Relaxed structures from a DFT study of Pd at the Σ9 (114)[1-10] symmetric tilt grain boundary in fcc Cu

They can include metastable forms and reference structures, such as a clean host or a free molecule. Learned potentials proposed many of the starting structures, and made any amorphous part.

A periodic cell (Cu215Pd), relaxed in r2SCAN with the first 32 atoms held:
216
Lattice="10.1135 0 0 5.0567 10.727 0 0 0 22.9923" pbc="T T T"
Cu 5.689 7.987 0.037
Cu 8.217 7.987 0.037
Cu 10.745 7.987 0.037
Cu 13.273 7.987 0.037
Cu 3.16 4.641 0.603
Cu 5.689 4.641 0.603
Cu 8.217 4.641 0.603
Cu 10.745 4.641 0.603
Cu 0.632 0.581 1.017
Cu 3.16 0.581 1.017
Cu 5.689 0.581 1.017
Cu 8.217 0.581 1.017
Cu 4.425 6.601 1.585
Cu 6.953 6.601 1.585
Cu 9.481 6.601 1.585
Cu 12.009 6.601 1.585
Cu 0.632 1.237 21.408
Cu 3.16 1.237 21.408
Cu 5.689 1.237 21.408
Cu 8.217 1.237 21.408
Cu 4.425 5.945 21.976
Cu 6.953 5.945 21.976
Cu 9.481 5.945 21.976
Cu 12.009 5.945 21.976
Cu 6.953 10.004 22.389
Cu 9.481 10.004 22.389
Cu 12.009 10.004 22.389
Cu 14.538 10.004 22.389
Cu 1.896 2.623 22.955
Cu 4.425 2.623 22.955
Cu 6.953 2.623 22.955
Cu 9.481 2.623 22.955
Cu 4.424 9.21 2.012
Cu 6.953 9.21 2.012
Cu 9.481 9.21 2.012
Cu 12.009 9.211 2.013
Cu 3.163 2.745 2.144
Cu 5.692 2.746 2.145
Cu 8.217 2.746 2.145
Cu 10.746 2.745 2.144
Cu 3.163 5.033 3.024
Cu 5.691 5.033 3.025
Cu 8.218 5.033 3.025
Cu 10.746 5.033 3.024
Cu 1.897 0.835 3.158
Cu 4.426 0.834 3.159
Cu 6.954 0.835 3.16
Cu 9.481 0.834 3.159
Cu 5.689 7.465 3.574
Cu 8.216 7.465 3.574
Cu 10.745 7.465 3.575
Cu 13.274 7.466 3.575
Cu 1.898 3.26 4.22
Cu 4.428 3.261 4.222
Cu 6.955 3.263 4.227
Cu 9.481 3.261 4.222
Cu 5.691 9.759 4.301
Cu 8.219 9.758 4.3
Cu 10.748 9.759 4.303
Cu 13.276 9.759 4.304
Cu 4.429 5.731 5.041
Cu 6.956 5.731 5.042
Cu 9.484 5.731 5.041
Cu 12.013 5.73 5.036
Cu 3.164 1.407 5.245
Cu 5.692 1.409 5.248
Cu 8.221 1.409 5.248
Cu 10.749 1.407 5.245
Cu 4.431 8.043 5.74
Cu 6.957 8.041 5.743
Cu 9.482 8.043 5.74
Cu 12.013 8.042 5.743
Cu 3.166 3.949 6.243
Cu 10.748 3.948 6.243
Cu 5.692 3.955 6.253
Cu 8.222 3.954 6.253
Cu 6.958 10.352 6.444
Cu 9.485 10.355 6.446
Cu 12.014 10.357 6.446
Cu 14.544 10.355 6.446
Cu 3.171 6.32 7.171
Cu 5.695 6.324 7.189
Cu 8.221 6.323 7.188
Cu 10.744 6.319 7.171
Cu 1.902 2.092 7.271
Cu 4.429 2.1 7.273
Cu 6.959 2.1 7.274
Cu 9.489 2.099 7.273
Cu 5.7 8.618 7.91
Cu 8.223 8.617 7.91
Cu 10.746 8.632 7.897
Cu 13.29 8.633 7.897
Cu 4.426 4.526 8.345
Cu 6.959 4.526 8.344
Cu 9.492 4.524 8.345
Cu 12.016 4.489 8.326
Cu 0.639 0.316 8.465
Cu 3.167 0.316 8.465
Cu 5.693 0.327 8.466
Cu 8.227 0.328 8.466
Cu 3.168 2.596 9.355
Cu 5.694 2.612 9.354
Cu 8.223 2.611 9.355
Cu 10.749 2.596 9.355
Cu 4.484 6.877 9.492
Cu 6.96 6.875 9.49
Cu 9.437 6.874 9.491
Pd 12.017 6.868 9.496
Cu 6.961 9.475 9.906
Cu 9.492 9.475 9.905
Cu 12.018 9.505 9.914
Cu 14.544 9.477 9.905
Cu 3.172 4.737 10.506
Cu 10.749 4.736 10.506
Cu 5.697 4.769 10.49
Cu 8.223 4.768 10.49
Cu 0.637 0.7 10.89
Cu 3.167 0.7 10.89
Cu 5.692 0.712 10.893
Cu 8.225 0.712 10.893
Cu 1.902 2.706 11.549
Cu 4.43 2.72 11.542
Cu 6.958 2.725 11.541
Cu 9.488 2.719 11.543
Cu 5.696 8.118 11.476
Cu 8.224 8.118 11.476
Cu 10.748 8.137 11.498
Cu 13.285 8.137 11.497
Cu 4.427 6.095 12.093
Cu 6.961 6.093 12.097
Cu 9.493 6.094 12.092
Cu 12.016 6.09 12.112
Cu 6.957 10.151 12.527
Cu 9.484 10.155 12.529
Cu 12.014 10.161 12.531
Cu 14.543 10.156 12.529
Cu 3.167 4.122 13.08
Cu 5.694 4.13 13.075
Cu 8.225 4.129 13.075
Cu 10.753 4.122 13.08
Cu 3.164 1.514 13.524
Cu 5.692 1.52 13.52
Cu 8.222 1.52 13.52
Cu 10.749 1.514 13.524
Cu 4.435 7.983 13.655
Cu 6.96 7.981 13.652
Cu 9.485 7.983 13.655
Cu 12.017 7.983 13.659
Cu 4.431 5.692 14.52
Cu 6.961 5.692 14.522
Cu 9.49 5.692 14.519
Cu 12.018 5.69 14.526
Cu 5.695 9.893 14.668
Cu 8.22 9.893 14.668
Cu 10.749 9.893 14.666
Cu 13.279 9.893 14.666
Cu 1.902 3.259 15.077
Cu 4.431 3.262 15.075
Cu 6.959 3.263 15.072
Cu 9.486 3.262 15.075
Cu 5.696 7.463 15.728
Cu 8.223 7.463 15.728
Cu 10.751 7.462 15.729
Cu 13.281 7.463 15.729
Cu 1.899 0.967 15.812
Cu 4.427 0.967 15.808
Cu 6.956 0.969 15.807
Cu 9.484 0.967 15.808
Cu 3.167 4.992 16.542
Cu 5.694 4.993 16.539
Cu 8.224 4.993 16.54
Cu 10.751 4.992 16.542
Cu 4.428 9.318 16.75
Cu 9.484 9.318 16.75
Cu 12.012 9.318 16.75
Cu 6.956 9.318 16.752
Cu 3.164 2.682 17.247
Cu 5.692 2.683 17.246
Cu 8.219 2.683 17.246
Cu 10.747 2.682 17.247
Cu 4.428 6.769 17.749
Cu 9.485 6.769 17.75
Cu 12.013 6.768 17.749
Cu 6.956 6.769 17.75
Cu 0.631 0.371 17.952
Cu 3.161 0.371 17.952
Cu 5.689 0.372 17.951
Cu 8.217 0.372 17.951
Cu 4.428 4.397 18.688
Cu 6.956 4.397 18.686
Cu 9.484 4.397 18.688
Cu 12.013 4.396 18.687
Cu 5.689 8.623 18.772
Cu 8.218 8.623 18.771
Cu 10.746 8.623 18.771
Cu 13.274 8.623 18.771
Cu 1.896 2.104 19.417
Cu 4.424 2.104 19.417
Cu 6.952 2.104 19.417
Cu 9.48 2.104 19.417
Cu 3.162 6.196 19.836
Cu 5.69 6.196 19.836
Cu 8.218 6.196 19.836
Cu 10.747 6.196 19.836
Cu 6.952 10.398 19.967
Cu 9.481 10.398 19.967
Cu 12.009 10.398 19.966
Cu 14.537 10.398 19.967
Cu 4.424 8.109 20.848
Cu 6.953 8.109 20.848
Cu 9.481 8.109 20.848
Cu 12.009 8.109 20.847
Cu 3.161 3.847 20.98
Cu 5.69 3.848 20.98
Cu 8.217 3.847 20.98
Cu 10.746 3.847 20.98

A periodic cell (Cu215Pd), relaxed in r2SCAN with the first 32 atoms held:
216
Lattice="10.1135 0 0 5.0567 10.727 0 0 0 22.9923" pbc="T T T"
Cu 5.689 7.987 0.037
Cu 8.217 7.987 0.037
Cu 10.745 7.987 0.037
Cu 13.273 7.987 0.037
Cu 3.16 4.641 0.603
Cu 5.689 4.641 0.603
Cu 8.217 4.641 0.603
Cu 10.745 4.641 0.603
Cu 0.632 0.581 1.017
Cu 3.16 0.581 1.017
Cu 5.689 0.581 1.017
Cu 8.217 0.581 1.017
Cu 4.425 6.601 1.585
Cu 6.953 6.601 1.585
Cu 9.481 6.601 1.585
Cu 12.009 6.601 1.585
Cu 0.632 1.237 21.408
Cu 3.16 1.237 21.408
Cu 5.689 1.237 21.408
Cu 8.217 1.237 21.408
Cu 4.425 5.945 21.976
Cu 6.953 5.945 21.976
Cu 9.481 5.945 21.976
Cu 12.009 5.945 21.976
Cu 6.953 10.004 22.389
Cu 9.481 10.004 22.389
Cu 12.009 10.004 22.389
Cu 14.538 10.004 22.389
Cu 1.896 2.623 22.955
Cu 4.425 2.623 22.955
Cu 6.953 2.623 22.955
Cu 9.481 2.623 22.955
Cu 4.425 9.211 2.011
Cu 6.952 9.211 2.011
Cu 9.481 9.211 2.013
Cu 12.009 9.212 2.014
Cu 3.165 2.745 2.144
Cu 5.69 2.747 2.146
Cu 8.216 2.745 2.144
Cu 10.747 2.745 2.142
Cu 3.167 5.033 3.023
Cu 5.69 5.036 3.029
Cu 8.214 5.033 3.023
Cu 10.747 5.032 3.02
Cu 1.897 0.835 3.158
Cu 4.427 0.834 3.161
Cu 6.953 0.834 3.161
Cu 9.483 0.835 3.158
Cu 5.689 7.469 3.577
Cu 8.214 7.467 3.573
Cu 10.745 7.467 3.57
Cu 13.277 7.467 3.573
Cu 1.9 3.259 4.216
Cu 4.427 3.264 4.226
Cu 6.954 3.264 4.226
Cu 9.481 3.26 4.216
Cu 5.691 9.762 4.306
Cu 8.216 9.762 4.302
Cu 10.748 9.759 4.309
Cu 13.28 9.762 4.302
Cu 4.427 5.737 5.047
Cu 6.957 5.736 5.047
Cu 9.482 5.723 5.031
Cu 12.016 5.724 5.031
Cu 3.163 1.411 5.247
Cu 5.692 1.411 5.249
Cu 8.222 1.411 5.247
Cu 10.749 1.41 5.247
Cu 4.433 8.047 5.75
Cu 6.952 8.046 5.75
Cu 9.468 8.037 5.721
Cu 12.031 8.039 5.72
Cu 10.75 3.926 6.238
Cu 3.162 3.956 6.249
Cu 8.224 3.955 6.249
Cu 5.693 3.958 6.251
Cu 9.477 10.366 6.447
Cu 12.024 10.367 6.447
Cu 6.955 10.359 6.453
Cu 14.546 10.36 6.454
Cu 10.75 6.247 7.142
Cu 3.158 6.334 7.194
Cu 5.694 6.335 7.194
Cu 8.229 6.332 7.193
Cu 1.904 2.092 7.278
Cu 4.428 2.105 7.274
Cu 6.96 2.105 7.275
Cu 9.485 2.092 7.278
Cu 5.697 8.626 7.931
Cu 8.177 8.625 7.934
Pd 10.754 8.587 7.938
Cu 13.33 8.628 7.935
Cu 4.429 4.534 8.338
Cu 6.961 4.534 8.338
Cu 9.485 4.512 8.341
Cu 12.019 4.512 8.341
Cu 0.639 0.323 8.48
Cu 3.166 0.326 8.479
Cu 8.225 0.327 8.48
Cu 5.696 0.36 8.49
Cu 3.17 2.613 9.356
Cu 5.694 2.631 9.356
Cu 8.218 2.613 9.356
Cu 10.751 2.609 9.357
Cu 9.475 6.844 9.512
Cu 12.03 6.844 9.514
Cu 4.435 6.879 9.491
Cu 6.956 6.878 9.49
Cu 6.957 9.494 9.935
Cu 14.551 9.495 9.936
Cu 9.473 9.516 9.959
Cu 12.034 9.517 9.96
Cu 3.171 4.777 10.485
Cu 5.696 4.789 10.483
Cu 8.223 4.777 10.485
Cu 10.753 4.771 10.487
Cu 0.638 0.728 10.91
Cu 3.161 0.733 10.912
Cu 5.694 0.737 10.913
Cu 8.228 0.734 10.912
Cu 1.902 2.747 11.54
Cu 4.43 2.749 11.54
Cu 6.959 2.75 11.539
Cu 9.488 2.747 11.54
Cu 5.696 8.092 11.47
Cu 8.222 8.093 11.473
Cu 10.752 8.094 11.463
Cu 13.283 8.094 11.473
Cu 4.431 6.079 12.109
Cu 6.962 6.079 12.109
Cu 9.49 6.077 12.107
Cu 12.017 6.077 12.107
Cu 6.957 10.137 12.52
Cu 9.484 10.143 12.522
Cu 12.014 10.143 12.522
Cu 14.542 10.137 12.52
Cu 3.167 4.122 13.094
Cu 5.695 4.125 13.091
Cu 8.224 4.122 13.094
Cu 10.752 4.122 13.094
Cu 3.163 1.515 13.518
Cu 5.693 1.516 13.516
Cu 8.222 1.515 13.518
Cu 10.749 1.512 13.514
Cu 9.489 7.977 13.648
Cu 12.015 7.977 13.648
Cu 4.432 7.976 13.653
Cu 6.959 7.976 13.652
Cu 4.431 5.69 14.533
Cu 6.96 5.69 14.533
Cu 9.488 5.69 14.532
Cu 12.017 5.69 14.532
Cu 5.693 9.89 14.661
Cu 8.221 9.89 14.662
Cu 10.75 9.891 14.661
Cu 13.278 9.89 14.662
Cu 1.901 3.257 15.082
Cu 4.431 3.257 15.082
Cu 6.958 3.257 15.082
Cu 9.488 3.257 15.083
Cu 5.694 7.464 15.729
Cu 8.223 7.465 15.727
Cu 10.751 7.464 15.727
Cu 13.279 7.465 15.727
Cu 1.899 0.964 15.808
Cu 4.427 0.964 15.807
Cu 6.956 0.964 15.807
Cu 9.485 0.964 15.808
Cu 3.165 4.99 16.547
Cu 5.694 4.99 16.547
Cu 8.223 4.99 16.547
Cu 10.751 4.991 16.547
Cu 4.428 9.318 16.749
Cu 6.955 9.319 16.749
Cu 9.484 9.318 16.749
Cu 12.012 9.318 16.748
Cu 3.163 2.68 17.249
Cu 8.22 2.68 17.249
Cu 5.691 2.68 17.25
Cu 10.748 2.68 17.251
Cu 4.427 6.769 17.749
Cu 6.956 6.769 17.749
Cu 9.484 6.769 17.749
Cu 12.013 6.769 17.749
Cu 0.632 0.37 17.953
Cu 3.161 0.37 17.951
Cu 5.689 0.37 17.952
Cu 8.217 0.369 17.951
Cu 4.427 4.396 18.691
Cu 6.955 4.396 18.69
Cu 9.483 4.396 18.691
Cu 12.012 4.396 18.691
Cu 5.689 8.623 18.771
Cu 8.217 8.623 18.77
Cu 10.746 8.623 18.77
Cu 13.274 8.623 18.77
Cu 1.896 2.103 19.418
Cu 4.424 2.103 19.418
Cu 6.953 2.103 19.418
Cu 9.48 2.103 19.418
Cu 3.161 6.197 19.836
Cu 5.689 6.197 19.835
Cu 8.218 6.197 19.836
Cu 10.746 6.197 19.836
Cu 6.952 10.397 19.967
Cu 9.481 10.397 19.967
Cu 12.009 10.397 19.967
Cu 14.537 10.397 19.967
Cu 4.423 8.109 20.848
Cu 6.952 8.109 20.848
Cu 9.481 8.109 20.848
Cu 12.009 8.109 20.847
Cu 3.161 3.848 20.982
Cu 5.69 3.847 20.98
Cu 8.218 3.847 20.981
Cu 10.746 3.847 20.981

A periodic cell (Cu215Pd), relaxed in r2SCAN with the first 32 atoms held:
216
Lattice="10.1135 0 0 5.0567 10.727 0 0 0 22.9923" pbc="T T T"
Cu 5.689 7.987 0.037
Cu 8.217 7.987 0.037
Cu 10.745 7.987 0.037
Cu 13.273 7.987 0.037
Cu 3.16 4.641 0.603
Cu 5.689 4.641 0.603
Cu 8.217 4.641 0.603
Cu 10.745 4.641 0.603
Cu 0.632 0.581 1.017
Cu 3.16 0.581 1.017
Cu 5.689 0.581 1.017
Cu 8.217 0.581 1.017
Cu 4.425 6.601 1.585
Cu 6.953 6.601 1.585
Cu 9.481 6.601 1.585
Cu 12.009 6.601 1.585
Cu 0.632 1.237 21.408
Cu 3.16 1.237 21.408
Cu 5.689 1.237 21.408
Cu 8.217 1.237 21.408
Cu 4.425 5.945 21.976
Cu 6.953 5.945 21.976
Cu 9.481 5.945 21.976
Cu 12.009 5.945 21.976
Cu 6.953 10.004 22.389
Cu 9.481 10.004 22.389
Cu 12.009 10.004 22.389
Cu 14.538 10.004 22.389
Cu 1.896 2.623 22.955
Cu 4.425 2.623 22.955
Cu 6.953 2.623 22.955
Cu 9.481 2.623 22.955
Cu 4.424 9.21 2.012
Cu 6.954 9.21 2.012
Cu 9.481 9.21 2.013
Cu 12.009 9.21 2.012
Cu 3.162 2.745 2.142
Cu 5.69 2.745 2.141
Cu 8.218 2.745 2.142
Cu 10.747 2.745 2.143
Cu 3.16 5.034 3.026
Cu 5.69 5.033 3.023
Cu 8.219 5.033 3.026
Cu 10.746 5.034 3.026
Cu 1.898 0.833 3.157
Cu 4.427 0.834 3.158
Cu 6.952 0.834 3.158
Cu 9.481 0.833 3.157
Cu 5.688 7.466 3.574
Cu 8.217 7.465 3.575
Cu 10.745 7.467 3.576
Cu 13.272 7.466 3.575
Cu 1.898 3.257 4.216
Cu 4.428 3.259 4.215
Cu 6.952 3.259 4.215
Cu 9.482 3.257 4.216
Cu 5.691 9.758 4.3
Cu 8.221 9.758 4.303
Cu 10.748 9.76 4.305
Cu 13.274 9.759 4.303
Cu 4.428 5.733 5.038
Cu 6.955 5.733 5.038
Cu 9.484 5.733 5.043
Cu 12.012 5.733 5.043
Cu 3.167 1.407 5.243
Cu 8.217 1.407 5.244
Cu 10.749 1.405 5.242
Cu 5.692 1.41 5.25
Cu 4.428 8.043 5.741
Cu 6.956 8.042 5.741
Cu 9.486 8.044 5.746
Cu 12.012 8.044 5.746
Cu 3.17 3.95 6.232
Cu 8.216 3.949 6.233
Cu 10.749 3.947 6.232
Cu 5.693 3.952 6.24
Cu 6.96 10.352 6.442
Cu 9.486 10.357 6.45
Cu 14.54 10.352 6.443
Cu 12.014 10.357 6.45
Cu 3.17 6.331 7.184
Cu 5.694 6.326 7.182
Cu 8.218 6.33 7.184
Cu 10.75 6.324 7.192
Cu 1.905 2.094 7.263
Cu 4.43 2.103 7.276
Cu 6.959 2.103 7.276
Cu 9.484 2.093 7.263
Cu 5.697 8.617 7.908
Cu 8.224 8.627 7.91
Cu 10.753 8.627 7.911
Cu 13.283 8.627 7.91
Cu 4.434 4.525 8.33
Cu 6.955 4.524 8.33
Cu 9.468 4.506 8.296
Cu 12.035 4.507 8.295
Cu 0.639 0.308 8.455
Cu 3.166 0.331 8.468
Cu 5.695 0.329 8.469
Cu 8.225 0.33 8.468
Cu 10.75 2.565 9.333
Cu 3.162 2.62 9.36
Cu 5.694 2.615 9.356
Cu 8.226 2.618 9.36
Cu 4.438 6.886 9.48
Cu 6.955 6.884 9.48
Cu 9.474 6.91 9.459
Cu 12.032 6.911 9.458
Cu 6.963 9.48 9.904
Cu 9.491 9.486 9.911
Cu 12.015 9.486 9.911
Cu 14.543 9.48 9.904
Cu 3.207 4.794 10.482
Cu 5.696 4.782 10.479
Cu 8.185 4.792 10.482
Pd 10.753 4.791 10.487
Cu 0.637 0.697 10.886
Cu 3.17 0.71 10.891
Cu 5.694 0.718 10.894
Cu 8.217 0.709 10.891
Cu 4.429 2.732 11.538
Cu 6.959 2.731 11.539
Cu 5.696 8.12 11.469
Cu 8.222 8.117 11.47
Cu 10.752 8.091 11.465
Cu 13.282 8.117 11.469
Cu 1.904 2.7 11.559
Cu 9.484 2.699 11.559
Cu 4.445 6.096 12.105
Cu 6.947 6.096 12.105
Cu 9.449 6.113 12.154
Cu 12.057 6.113 12.155
Cu 9.488 10.145 12.519
Cu 12.01 10.145 12.519
Cu 6.957 10.155 12.524
Cu 14.541 10.155 12.524
Cu 3.167 4.125 13.081
Cu 5.696 4.125 13.08
Cu 8.224 4.124 13.081
Cu 10.752 4.122 13.103
Cu 3.167 1.516 13.52
Cu 5.692 1.519 13.515
Cu 8.218 1.515 13.521
Cu 10.749 1.513 13.531
Cu 4.429 7.986 13.65
Cu 6.962 7.986 13.65
Cu 9.49 7.996 13.665
Cu 12.015 7.995 13.665
Cu 4.43 5.693 14.524
Cu 6.963 5.693 14.524
Cu 9.489 5.692 14.547
Cu 12.017 5.692 14.547
Cu 5.693 9.893 14.664
Cu 8.22 9.9 14.665
Cu 10.75 9.905 14.665
Cu 13.279 9.9 14.665
Cu 1.905 3.26 15.084
Cu 4.431 3.264 15.075
Cu 6.959 3.263 15.075
Cu 9.485 3.26 15.084
Cu 5.695 7.465 15.725
Cu 8.22 7.467 15.732
Cu 10.751 7.469 15.736
Cu 13.282 7.467 15.732
Cu 1.897 0.968 15.813
Cu 4.426 0.972 15.81
Cu 6.956 0.972 15.81
Cu 9.484 0.967 15.813
Cu 5.695 4.995 16.542
Cu 3.171 4.992 16.55
Cu 8.219 4.992 16.55
Cu 10.751 4.99 16.554
Cu 9.482 9.324 16.749
Cu 12.013 9.323 16.749
Cu 4.427 9.32 16.75
Cu 6.954 9.32 16.75
Cu 5.691 2.686 17.247
Cu 3.163 2.682 17.251
Cu 8.219 2.683 17.252
Cu 10.748 2.682 17.253
Cu 4.429 6.771 17.751
Cu 6.955 6.771 17.751
Cu 9.483 6.769 17.752
Cu 12.014 6.769 17.752
Cu 0.631 0.371 17.954
Cu 3.159 0.372 17.954
Cu 5.688 0.374 17.952
Cu 8.217 0.372 17.954
Cu 4.428 4.398 18.692
Cu 6.954 4.398 18.692
Cu 9.483 4.397 18.693
Cu 12.013 4.397 18.693
Cu 5.689 8.625 18.772
Cu 8.217 8.625 18.771
Cu 10.745 8.624 18.769
Cu 13.273 8.625 18.771
Cu 1.896 2.104 19.42
Cu 4.424 2.105 19.419
Cu 6.952 2.105 19.419
Cu 9.481 2.103 19.42
Cu 3.162 6.198 19.837
Cu 5.69 6.198 19.837
Cu 8.217 6.198 19.837
Cu 10.746 6.197 19.837
Cu 6.951 10.398 19.968
Cu 9.48 10.398 19.967
Cu 12.007 10.398 19.967
Cu 14.536 10.398 19.968
Cu 4.423 8.11 20.848
Cu 6.952 8.11 20.848
Cu 9.481 8.11 20.847
Cu 12.008 8.11 20.847
Cu 3.162 3.848 20.982
Cu 5.69 3.848 20.984
Cu 8.218 3.848 20.981
Cu 10.747 3.848 20.982

A periodic cell (Cu215Pd), relaxed in r2SCAN with the first 32 atoms held:
216
Lattice="10.1135 0 0 5.0567 10.727 0 0 0 22.9923" pbc="T T T"
Cu 5.689 7.987 0.037
Cu 8.217 7.987 0.037
Cu 10.745 7.987 0.037
Cu 13.273 7.987 0.037
Cu 3.16 4.641 0.603
Cu 5.689 4.641 0.603
Cu 8.217 4.641 0.603
Cu 10.745 4.641 0.603
Cu 0.632 0.581 1.017
Cu 3.16 0.581 1.017
Cu 5.689 0.581 1.017
Cu 8.217 0.581 1.017
Cu 4.425 6.601 1.585
Cu 6.953 6.601 1.585
Cu 9.481 6.601 1.585
Cu 12.009 6.601 1.585
Cu 0.632 1.237 21.408
Cu 3.16 1.237 21.408
Cu 5.689 1.237 21.408
Cu 8.217 1.237 21.408
Cu 4.425 5.945 21.976
Cu 6.953 5.945 21.976
Cu 9.481 5.945 21.976
Cu 12.009 5.945 21.976
Cu 6.953 10.004 22.389
Cu 9.481 10.004 22.389
Cu 12.009 10.004 22.389
Cu 14.538 10.004 22.389
Cu 1.896 2.623 22.955
Cu 4.425 2.623 22.955
Cu 6.953 2.623 22.955
Cu 9.481 2.623 22.955
Cu 4.424 9.211 2.011
Cu 6.953 9.211 2.011
Cu 9.481 9.212 2.011
Cu 12.009 9.212 2.012
Cu 3.163 2.747 2.144
Cu 5.691 2.746 2.143
Cu 8.218 2.747 2.144
Cu 10.747 2.747 2.143
Cu 3.163 5.035 3.024
Cu 5.691 5.035 3.024
Cu 8.218 5.035 3.024
Cu 10.747 5.035 3.024
Cu 1.898 0.836 3.157
Cu 4.426 0.836 3.158
Cu 6.954 0.837 3.158
Cu 9.482 0.836 3.157
Cu 5.689 7.468 3.571
Cu 8.217 7.47 3.573
Cu 10.745 7.47 3.573
Cu 13.273 7.47 3.573
Cu 1.899 3.263 4.219
Cu 4.428 3.263 4.22
Cu 6.954 3.263 4.22
Cu 9.483 3.264 4.219
Cu 5.691 9.762 4.298
Cu 8.22 9.762 4.302
Cu 10.748 9.763 4.303
Cu 13.275 9.763 4.302
Cu 4.428 5.738 5.037
Cu 6.956 5.738 5.037
Cu 9.484 5.739 5.036
Cu 12.014 5.739 5.036
Cu 3.164 1.411 5.245
Cu 5.692 1.41 5.246
Cu 8.22 1.411 5.245
Cu 10.749 1.413 5.241
Cu 4.43 8.049 5.738
Cu 6.955 8.049 5.738
Cu 9.485 8.049 5.743
Cu 12.013 8.049 5.743
Cu 3.166 3.96 6.239
Cu 5.693 3.962 6.242
Cu 8.221 3.96 6.239
Cu 10.75 3.963 6.237
Cu 6.954 10.362 6.442
Cu 9.485 10.359 6.449
Cu 12.016 10.359 6.449
Cu 14.546 10.362 6.442
Cu 3.169 6.333 7.178
Cu 5.694 6.337 7.181
Cu 8.219 6.333 7.178
Cu 10.751 6.331 7.175
Cu 1.9 2.113 7.264
Cu 4.431 2.11 7.267
Cu 6.96 2.11 7.267
Cu 9.491 2.113 7.264
Cu 5.697 8.632 7.909
Cu 8.216 8.63 7.902
Cu 10.754 8.626 7.915
Cu 13.291 8.63 7.903
Cu 4.433 4.531 8.329
Cu 6.958 4.531 8.329
Cu 9.487 4.528 8.326
Cu 12.017 4.528 8.326
Cu 0.64 0.342 8.465
Cu 3.155 0.344 8.455
Cu 5.697 0.338 8.458
Cu 8.238 0.345 8.455
Cu 3.167 2.621 9.347
Cu 8.223 2.622 9.347
Cu 5.695 2.615 9.351
Cu 10.751 2.632 9.351
Cu 9.47 6.868 9.43
Cu 12.036 6.868 9.43
Cu 4.438 6.882 9.471
Cu 6.954 6.881 9.471
Cu 6.952 9.496 9.905
Cu 9.453 9.524 9.87
Cu 12.056 9.524 9.871
Cu 14.556 9.497 9.905
Cu 3.175 4.786 10.469
Cu 5.697 4.78 10.473
Cu 8.219 4.786 10.469
Cu 10.754 4.814 10.473
Cu 0.639 0.733 10.896
Cu 3.157 0.728 10.893
Cu 5.695 0.708 10.894
Cu 8.233 0.729 10.892
Cu 8.19 8.094 11.45
Pd 10.753 8.091 11.436
Cu 4.433 2.734 11.531
Cu 6.958 2.734 11.531
Cu 1.902 2.756 11.527
Cu 9.489 2.756 11.527
Cu 5.696 8.097 11.456
Cu 13.316 8.095 11.45
Cu 9.456 6.038 12.132
Cu 12.051 6.039 12.131
Cu 4.441 6.073 12.104
Cu 6.952 6.073 12.104
Cu 6.953 10.14 12.512
Cu 14.546 10.141 12.512
Cu 9.47 10.167 12.533
Cu 12.03 10.169 12.533
Cu 3.175 4.107 13.096
Cu 5.696 4.115 13.087
Cu 8.217 4.106 13.096
Cu 10.753 4.111 13.098
Cu 3.162 1.513 13.513
Cu 5.693 1.519 13.515
Cu 8.224 1.513 13.514
Cu 10.75 1.513 13.509
Cu 4.438 7.975 13.645
Cu 6.954 7.974 13.644
Cu 9.463 7.973 13.668
Cu 12.043 7.974 13.668
Cu 4.433 5.687 14.529
Cu 6.961 5.686 14.529
Cu 9.489 5.68 14.544
Cu 12.018 5.681 14.544
Cu 5.693 9.89 14.658
Cu 8.214 9.89 14.663
Cu 10.75 9.883 14.655
Cu 13.286 9.891 14.663
Cu 1.903 3.252 15.085
Cu 4.433 3.254 15.085
Cu 6.957 3.254 15.085
Cu 9.487 3.252 15.085
Cu 5.695 7.462 15.726
Cu 8.218 7.459 15.732
Cu 10.752 7.46 15.727
Cu 13.286 7.459 15.732
Cu 1.897 0.962 15.81
Cu 4.428 0.958 15.804
Cu 6.954 0.958 15.804
Cu 9.486 0.962 15.81
Cu 5.695 4.989 16.547
Cu 3.17 4.987 16.552
Cu 8.22 4.987 16.552
Cu 10.752 4.986 16.553
Cu 4.429 9.316 16.75
Cu 9.484 9.315 16.745
Cu 12.013 9.315 16.745
Cu 6.954 9.316 16.75
Cu 3.164 2.676 17.25
Cu 5.691 2.676 17.251
Cu 8.219 2.676 17.25
Cu 10.748 2.677 17.254
Cu 12.013 6.767 17.75
Cu 4.43 6.767 17.752
Cu 6.955 6.768 17.752
Cu 9.484 6.767 17.75
Cu 0.632 0.367 17.954
Cu 3.161 0.367 17.951
Cu 5.689 0.367 17.951
Cu 8.216 0.366 17.951
Cu 4.428 4.394 18.693
Cu 6.954 4.394 18.693
Cu 9.482 4.394 18.693
Cu 12.014 4.393 18.693
Cu 5.689 8.622 18.772
Cu 8.218 8.622 18.77
Cu 10.746 8.623 18.769
Cu 13.274 8.622 18.769
Cu 1.896 2.1 19.419
Cu 4.424 2.101 19.419
Cu 6.952 2.101 19.419
Cu 9.48 2.101 19.419
Cu 3.161 6.196 19.837
Cu 5.689 6.195 19.838
Cu 8.218 6.195 19.837
Cu 10.746 6.195 19.836
Cu 6.953 10.396 19.968
Cu 9.481 10.396 19.967
Cu 12.009 10.396 19.967
Cu 14.536 10.396 19.968
Cu 4.423 8.109 20.848
Cu 6.953 8.109 20.848
Cu 9.481 8.108 20.847
Cu 12.008 8.108 20.847
Cu 3.161 3.847 20.982
Cu 5.689 3.846 20.983
Cu 8.217 3.846 20.982
Cu 10.746 3.846 20.982
